Crystal, Symmetry, Case, Method, Electron work function [eV]
CaNiPd2, P4/mmm, (212) surface, PBEsol, 3.79
NiAs-type RhBi, P63/mmc, (21-30) surface, r²SCAN, 4.49
Mn2CoAl(310) surface, P42/mnm, -, r²SCAN, 4.08
Pd2CdPb(331) surface, Fm-3m, -, r2SCAN+rVV10, 4.32
La2MnAlSi2, P-3m1, (01-14) surface, r²SCAN, 3.58
La5RuTl2, Pbam, (201) surface, r²SCAN, 3.15
Hf5Zn4(100) surface, I4/mmm, -, r²SCAN, 3.96
MgZnBi(10-12) surface, P-3m1, -, r2SCAN+rVV10, 4.51
WFe4B2P, I4/mcm, (101) surface, r²SCAN, 4.58
Hf3Zn2(110) surface, I4/mmm, -, r²SCAN, 4.26
ζ-Ta4C3, R-3m, (10-17) surface, r²SCAN, 3.85
perovskite CaNbO3(012) surface, -, -, r²SCAN, 2.51
La5Ni2(312) surface, C2/c, treated as non-magnetic, r²SCAN, 2.74
BaSrGe4(01-11) surface, P-3m1, -, r²SCAN, 3.38
Ca4MgNiSi2, I4/mcm, "(211) surface, no spin", r²SCAN, 2.44
Mo3Mn(221) surface, Fm-3m, -, r²SCAN, 4.15